Simulation summary

TASK predicts that an S-substituted N dangling bond with two Si back-bonds near the Si3N4/polar GaN interfaces (Ga-face (0001) GaN/a-Si3N4 interface 1, 5.4 Å into the Si3N4) (remark: one site in one model; shallow levels aren't counted) has a most stable defect charge state with the Fermi energy at the valence-band maximum of GaN of 1 e and an equilibrium charge state with EF at the conduction band edge of GaN of 0.00 e.